- silica in No. 122, Pt_{Si}, substitution level 1/16: PBEsol ΔE_sub 10.76 eV